DFT (r2SCAN) gives LiTlTiF6 (space group P312, #149) ((0001) biaxial strain, ε = +3%) a calculated E_gap of 3.68 eV.

r2SCAN+rVV10 gives PbHg2S2Se (space group C2, #5) a m_e* of 0.39 m₀.